{"formula": "chlorine substituting for oxygen in amorphous indium gallium zinc oxide (In:Ga:Zn = 2:1:2)", "xc": "hybrid DFT (HSE06)", "remark": "a learned potential made the glass; not checked against measurements", "standard deviation across sites of the reaction energy ΔE for V_O (q = +2) + ½Cl2 → filled vacancy (q = +1) at E_F = E_CBM [eV]": 0.51}